DFT results

Task: estimate the r2SCAN meta-GGA result for Mo at the Ir(111)/β-Si3N4(0001) coincidence interface (one solute atom per 1.60 nm², matched at 25:3 surface cells, rotated by 30°, Si3N4 strained by 3.2% and 3.2%) (remark: not checked against measurements; an idealized interface, with no sites tried inside the Si3N4).
Answer: impurity segregation energy from substitutional solution in bulk iridium, energetically most favourable site (negative if bound) -0.34 eV

Task: estimate the r2SCAN meta-GGA result for Mg segregated at the Σ5 (310)[001] symmetric tilt grain boundary in fcc Ir (substituting for Ir 2.9 Å from the boundary plane, one solute atom per 0.94 nm²) (remark: this method missed its lab check).
Answer: solute binding energy relative to a substitutional site in bulk Ir, negative if bound 0.09 eV

Q: What does r2SCAN meta-GGA give for magnesium at the coincidence interface joining Ir(111) to bcc Ta(110) (substituting on the most open Ir site, one solute atom per 0.77 nm², matched at 6:5 surface cells, rotated by 19.5°, Ta strained by 0.8% and -1.3%) (remark: not checked against measurements; an idealized interface, with no sites tried inside the Ta)?
A: The solute binding energy relative to a substitutional site in bulk Ir, negative if bound is 0.92 eV.

Q: What does DFT (PBEsol) give for the W-decorated coherent Ir(111)/Ru(0001) interface (one solute atom per 0.77 nm², matched at 1:1 surface cells, rotated by 0°, Ru strained by 0.5% and 0.5%) (remark: not checked against measurements; an idealized interface, with no sites tried inside the Ru)?
A: The impurity segregation energy from substitutional solution in bulk iridium, energetically most favourable site (negative if bound) is 0.16 eV.

Task: estimate the r2SCAN meta-GGA result for W at the Ir(111)/TaN(0001) coincidence interface with Ta-terminated WC-type TaN (substituting on the most open Ir site, one solute atom per 1.02 nm², matched at 16:13 surface cells, rotated by 13.9°, TaN strained by 2.7% and 2.7%) (remark: not checked against measurements; an idealized interface, with no sites tried inside the TaN).
Answer: solute binding energy relative to a substitutional site in bulk Ir, negative if bound 1.13 eV

Task: estimate the r2SCAN meta-GGA result for Ni at the coincidence interface of Ir(111) with Al-terminated α-Al2O3(0001) (substituting on the most compressed Ir site, one solute atom per 0.77 nm², matched at 3:1 surface cells, rotated by 30°, Al2O3 strained by -1.1% and -1.1%) (remark: not checked against measurements; an idealized interface, with no sites tried inside the Al2O3; the cell's two interfaces act on each other across the thin layer).
Answer: solute binding energy relative to a substitutional site in bulk Ir, negative if bound -0.32 eV